DFT-HSE06 gives the complex formed by Li substituting for Zn and Mg substituting for Zn (Li_Zn–Mg_Zn) in ZnO (charge 0, spin 1/2, about Cs symmetry, nucleus: Li with 3 O at 1.88 to 1.89 Å, part of the defect, 2.5 Å from the atom with the most spin) an isotropic ⁷Li hyperfine coupling a of -4.18 MHz, an axial ⁷Li hyperfine coupling b (A∥ = a + 2b) of 1.81 MHz, a quadrupole coupling eQVzz/h of ⁷Li of -0.37 MHz, a field-gradient asymmetry η of 0.01 and a net spin on the atom (in its Voronoi cell) of 0.002 electrons.
DFT-HSE06 gives the complex formed by Fe substituting for Ga and Li substituting for Ga (Fe_Ga–Li_Ga) in GaN (charge -2, spin 5/2, about Cs symmetry, nucleus: Li with 4 N at 2.03 to 2.08 Å, part of the defect, 3.13 Å from the atom with the most spin) an isotropic ⁷Li hyperfine coupling a of 0.78 MHz, an axial ⁷Li hyperfine coupling b (A∥ = a + 2b) of 0.95 MHz, a quadrupole coupling eQVzz/h of ⁷Li of -0.05 MHz, a net spin on the atom (in its Voronoi cell) of 0.009 electrons and a net p spin on the atom (in its PAW sphere) of 0.001 electrons.
DD-PBE0 on HSE06 geometries predicts that Li on Al's site next to Y on Al's site in wurtzite AlN (P63mc) (charge -1, spin 1/2, about Cs symmetry, nucleus: Li with 4 N at 1.95 to 2.18 Å, part of the defect, 2.18 Å from the atom with the most spin) has an isotropic ⁷Li hyperfine coupling a of -6.71 MHz, an axial ⁷Li hyperfine coupling b (A∥ = a + 2b) of 2.53 MHz, a quadrupole coupling eQVzz/h of ⁷Li of -0.33 MHz and a net spin on the atom (in its Voronoi cell) of 0.012 electrons.
DD-PBE0 on HSE06 geometries predicts that the complex formed by Li substituting for Mg and N substituting for O (Li_Mg–N_O) in MgO (charge +3, spin 1/2, about Cs symmetry, nucleus: Li with 3 O at 1.84 to 1.85 Å, 1 N at 1.86 Å and 3 Mg at 2.45 Å, part of the defect, 1.86 Å from the atom with the most spin) has an isotropic ⁷Li hyperfine coupling a of 27.3 MHz, an axial ⁷Li hyperfine coupling b (A∥ = a + 2b) of 5.20 MHz, a quadrupole coupling eQVzz/h of ⁷Li of -0.38 MHz and a net spin on the atom (in its Voronoi cell) of 0.032 electrons.
PBEsol on HSE06 geometries gives Li substituting for Ga (Li_Ga) in monoclinic Ga2O3 (charge -1, spin 1/2, on the Ga site with 4 O at a mean 1.84 Å, about Cs symmetry, nucleus: Li with 4 O at 1.83 to 2.03 Å, part of the defect, 2.03 Å from the atom with the most spin) an isotropic ⁷Li hyperfine coupling a of -2.97 MHz, an axial ⁷Li hyperfine coupling b (A∥ = a + 2b) of 1.73 MHz, a quadrupole coupling eQVzz/h of ⁷Li of -0.11 MHz and a net spin on the atom (in its Voronoi cell) of -0.003 electrons.
DFT-HSE06 gives N on O's site next to interstitial Li in monoclinic HfO2 (P21/c) (charge -1, spin 1/2, on the O site with 4 Hf at a mean 2.20 Å, about C1 symmetry, nucleus: Li with 3 O at 1.81 to 2.03 Å, 1 N at 2.04 Å and 6 Hf at 2.51 to 2.81 Å, part of the defect, 2.8 Å from the atom with the most spin) (remark: this charge is never the stable one) an isotropic ⁷Li hyperfine coupling a of 43.6 MHz, an axial ⁷Li hyperfine coupling b (A∥ = a + 2b) of 3.38 MHz, a quadrupole coupling eQVzz/h of ⁷Li of -0.12 MHz, a net spin on the atom (in its Voronoi cell) of 0.157 electrons, a net s spin on the atom (in its PAW sphere) of 0.005 electrons and a net p spin on the atom (in its PAW sphere) of 0.013 electrons.